Computed values

Formula, Space group, System, Theory, Result
Co4CuSe8, F-43m, +0.5% biaxial strain in the (111) plane, r2SCAN, DOS within ~0.4 eV of EF 0.510 states/eV per atom; energy relative to the unstrained structure 0.225 meV atom⁻¹; average in-plane stress (σxx + σyy)/2 (tensile > 0) 0.481 GPa
CrCu2, I4/mmm, on the lattice of CrAu2, HSE06, DOS within ~0.4 eV of EF 0.291 states/eV per atom; maximum local spin moment 4.169 μB
Ag₈Sn₂Sb, No. 12, -, MS0, DOS within ~0.4 eV of EF 0.280 states/eV per atom
Ba6Zn2HgIn3, Immm, +6.75% shear strain between [010] and [100], MS-B86bl, DOS within ~0.4 eV of EF 0.753 states/eV per atom